Calculated properties

Tm₂Ba₃O₆ (I4/mmm) by r²SCAN (remark: 4f moments left out) -> net spin moment 0.00 μB per atom
LiMgPtAl (F-43m) by GGA-PBEsol -> net spin moment 0.00 μB per atom
Zn₂SrO₃ (Immm) by HSE -> net spin moment 0.00 μB per atom
monoclinic Ce₂Si₂O₇ by r²SCAN (remark: the magnetic order is undecided) -> net spin moment 0.18 μB per atom
ThIr5 (P6/mmm) by r²SCAN -> net spin moment 0.00 μB per atom
Ir₂ThY (Fm3̄m) by r²SCAN -> net spin moment 0.00 μB per atom
AlTa₁₅ (Pm3̄m) by r²SCAN -> net spin moment 0.00 μB per atom
ZnCd₂Te₂Se (Imm2) by r²SCAN -> net spin moment 0.00 μB per atom